Cu1 Se2 Zn1 [R3m], neutral selenium-on-copper antisite defect (Se_Cu), relative to the pure elements, supercell of 28 atoms
functional: GGA-PBE
defect formation energy: 0.57 eV